DFT (r2SCAN) run on CoIr7 (space group Fm-3m) finished: mean atomic volume = 13.9 Å^3/atom
r²SCAN shifted to the HSE06 gap run on BaGaAsO (space group P63mc, #186) finished: theoretical energy difference ΔE (absorption onset minus band gap) = 0.04 eV, photon energy hν at the 10 per micron onset of direct absorption = 1.86 eV, direct-transition absorption coefficient α(589 nm) = 13 per μm, theoretical maximum power conversion efficiency of a 0.5 μm thick solar cell from direct absorption = 27.7 %
r²SCAN+U run on Sm2NiMnO6 (space group P21/c) finished: C46 = 0.5 GPa
r²SCAN+rVV10 run on Rb5Te3 (space group I4/m, #87) finished: distance between nearest tellurium atoms = 2.81 Å, distance between nearest rubidium atoms = 3.31 Å, minimum rubidium–tellurium bond distance d_min = 3.55 Å
DFT (r2SCAN) run on Li4Sc3PaS8 (space group R-3m, #166) finished: DOS at the Fermi level = 0.39 per eV per atom
DFT (r2SCAN) run on La2Pt2Zn3 (space group C2/m, #12) finished: ρλ figure of merit along the worst transport axis = 32.3 ×10⁻¹⁶ Ω m²
r²SCAN+rVV10 run on La2ScZrSb4 (space group P2/m, #10) finished: small-sphere absorption in water over the 400–700 nm range = 13 μm²/μm³, small-sphere absorption in water over the 700–1350 nm range = 4.9 μm²/μm³
r²SCAN+rVV10 run on Tl2HgGeTe4 (space group I-42m, #121) finished: electron effective mass for density of states calculations = 0.37 m_e, effective density of states in the conduction band at room temperature = 5.7e+18 cm^-3, gap to the next-higher conduction band = 1.73 eV, effective mass of holes = 0.47 m_e, hole DOS effective mass = 0.57 m_e, effective DOS N_v (T = 300 K) = 1.1e+19 cm^-3
DFT (r2SCAN) run on Ti3MnPd4 (space group P4/mmm, #123) (remark: elastically unstable) finished: ρ = 8.48 g/cm³
DFT (r2SCAN) run on YInS3 (space group R-3, #148) finished: mean atoms-in-molecules (AIM) charge on Y = 2.05 e, mean atoms-in-molecules (AIM) charge on In = 1.48 e, mean atoms-in-molecules (AIM) charge on S = -1.18 e
DFT (r2SCAN) run on RbLi4Cu3Cl12 (space group Im-3) finished: μ_0M = 0.057 T, Fermi-level spin polarization = 100 %
r²SCAN+rVV10 run on SbN2F5 (space group Immm, #71) finished: pressure coefficient of the band gap dE_g/dP = -42.9 meV/GPa, theoretical dE_g/d ln V = 0.42 eV, theoretical rate of change of the minimum vertical gap with the natural logarithm of volume = -0.09 eV, bulk modulus B = 9.7 GPa
DFT (r2SCAN) run on Ca4LaS5 (space group I4/mmm, #139) finished: mean atomic volume = 23.7 Å^3/atom
r²SCAN+rVV10 run on C12H14MgN4O10 (space group P-1, #2) finished: CBM effective mass = 4.50 m_e
DFT (r2SCAN) run on ZnBeSe2 (space group Pmn21, #31) finished: electron effective mass along b = 0.24 m_e, electron effective mass m_e* along the a direction = 0.37 m_e, m_e* along c = 0.85 m_e
r²SCAN+rVV10 run on PdPtSe4 (space group P2/m, #10) finished: ħω_p (intraband, unscreened) = 2.99 eV, minimum principal-axis bare plasma energy ħω_p,min = 2.61 eV, lowest bulk plasmon energy = 21.31 eV, absorptance averaged over the solar spectrum in the opaque limit = 41 %, visible light transmittance of a 10 nm film = 18 %, spectral width of the indefinite-permittivity range = 0.00 eV
GW (G0W0 from r²SCAN) run on In4As3P (space group P-43m, #215) finished: theoretical E_gap = 0.59 eV
DFT (r2SCAN) run on EuNi2B2C (space group I4/mmm, #139) finished: mean atoms-in-molecules (AIM) charge on Eu = 1.49 e, mean atoms-in-molecules (AIM) charge on Ni = -0.09 e, mean atoms-in-molecules (AIM) charge on B = 0.51 e, mean atoms-in-molecules (AIM) charge on C = -2.33 e
DFT (r2SCAN) run on Ca2Pd2Pt2As3 (space group I-4m2) (remark: metallic, and in good metals electrons carry most of the heat) finished: B/G = 3.55, P-wave velocity V_P = 4.21 km s⁻¹, shear-wave speed c_s = 1.90 km s⁻¹, average sound velocity = 2.15 km s⁻¹, characteristic Debye temperature Θ = 237 K, theoretical minimum κ_L = 0.61 W m-1 K-1
r²SCAN shifted to the HSE06 gap run on Zn3BeS4 (space group I-42m) finished: photon energy hν at the 1 per micron onset of direct absorption = 4.04 eV, theoretical energy difference ΔE (absorption onset minus band gap) = 0.04 eV, photon energy hν at the 10 per micron onset of direct absorption = 4.98 eV, direct-transition absorption coefficient α(589 nm) = 0.00 per μm, theoretical maximum power conversion efficiency of a 0.5 μm thick solar cell from direct absorption = 0.0 %
DFT (r2SCAN) run on Y6Pd2S (space group P21/c, #14) finished: yttrium 4d occupation number per atom = 2.0, centroid of the occupied Y 4d PDOS (E_F = 0) = -1.59 eV, palladium 4d occupation number per atom = 9.2, centroid of the occupied Pd 4d PDOS (E_F = 0) = -3.45 eV, sulfur 3p occupation number per atom = 4.6, centroid of the occupied S 3p PDOS (E_F = 0) = -5.10 eV
r²SCAN+U run on NpO(SO4) (space group C2/c, #15) finished: formation energy from the elements = -2.43 eV/atom
DFT (r2SCAN) run on Hf3PdPt2In2Al (space group Amm2, #38) finished: mean Hf Bader volume = 14.2 Å3, mean Pd Bader volume = 23.5 Å3, mean Pt Bader volume = 27.1 Å3, mean In Bader volume = 19.4 Å3, mean Al Bader volume = 7.9 Å3
DFT (r2SCAN) run on ScZr2Ag (space group Pmma, #51) finished: DOS at the Fermi level = 0.78 per eV per atom